Within r²SCAN, Y₈O₁₂F₂ (space group No. 2) is found to have a density of 5.07 g/cm³, an energy above competing phases of 64 meV/atom and a cohesive energy of 6.85 eV/atom.

FeTa₄Si (space group No. 124) was studied in r²SCAN, where its density equals 13.99 g/cm³, its energy above competing phases equals 43 meV/atom, its cohesive energy equals 7.17 eV/atom and its states at Fermi level equals 0.69 per eV per atom.

Ir₈Ag₈O₂₇ (space group No. 160) was studied in r²SCAN, where its density equals 9.19 g/cm³, its energy above competing phases equals 34 meV/atom, its cohesive energy equals 4.23 eV/atom and its states at Fermi level equals 0.62 per eV per atom.

RuTiCl₇ (space group No. 34) was studied in r²SCAN, where its density equals 2.80 g/cm³, its energy above competing phases equals 64 meV/atom and its cohesive energy equals 3.53 eV/atom.

ZnSr₂O₃ (space group No. 71) was studied in r²SCAN, where its density equals 5.35 g/cm³, its energy above competing phases equals 90 meV/atom and its cohesive energy equals 4.70 eV/atom.

Within r²SCAN, thorium(IV) silicate (space group No. 141) is found to have a density of 6.65 g/cm³, an energy above competing phases of -19 meV/atom and a cohesive energy of 7.29 eV/atom. When ThSiO4 (I41/amd) is measured, the density is 6.668 g/cm³ (thorite, X-ray).

Zr2Se3S3 (space group Pm) was studied in r²SCAN, where its density equals 4.63 g/cm³, its energy above competing phases equals 0 meV/atom and its cohesive energy equals 4.82 eV/atom.

Within r2SCAN+rVV10, La₃CBi (space group No. 127) (NM calculation) is found to have a density of 7.53 g/cm³, a cohesive energy of 5.24 eV/atom and a states at Fermi level of 0.718 per eV per atom.

Hf₃NiO₈ (space group No. 1) was studied in r²SCAN, where its density equals 9.19 g/cm³ and its cohesive energy equals 6.83 eV/atom.

Within GGA-PBEsol, NiCoSi₂ (space group No. 4) is found to have a density of 6.69 g/cm³, an energy above competing phases of 28 meV/atom and a states at Fermi level of 0.43 per eV per atom.

Within r2SCAN+rVV10, ditantalum pentoxide (space group No. 139) is found to have a density of 5.90 g/cm³, an energy above competing phases of 161 meV/atom and a cohesive energy of 7.39 eV/atom. Experimentally, Ta2O5 (phase not stated) has a density of 8.2 g/cm³ (printed as specific gravity) and a cohesive energy of 7.16 eV per atom (atomization enthalpy at 298 K, from measured heats, thermochemical cycle).

Within r²SCAN, Sr₄As₂S (space group No. 122) is found to have a density of 4.31 g/cm³, an energy above competing phases of 6 meV/atom and a cohesive energy of 3.93 eV/atom.

Within r2SCAN+rVV10, germanium(II) selenide (space group No. 62) is found to have a density of 5.29 g/cm³, an energy above competing phases of 6 meV/atom and a cohesive energy of 3.62 eV/atom. Experiment gives GeSe (orthorhombic, Pnma) a density of 5.6 g/cm³ (298 K).

Within r²SCAN, orthorhombic dibismuth triselenide (space group No. 62) is found to have a density of 7.31 g/cm³, an energy above competing phases of 14 meV/atom and a cohesive energy of 2.85 eV/atom. Experimentally, Bi2Se3 (R-3m) has a density of 7.51 g/cm³ (298 K) and a cohesive energy of 2.62 eV per atom (heats of formation).

Within r²SCAN, LiCo3O6 (space group C2/m) is found to have a density of 4.77 g/cm³, an energy above competing phases of 51 meV/atom and a cohesive energy of 4.63 eV/atom.

GaZnLiSi₃S₃ (space group No. 12) was studied in r2SCAN+rVV10, where its density equals 2.99 g/cm³, its energy above competing phases equals 38 meV/atom and its cohesive energy equals 4.04 eV/atom.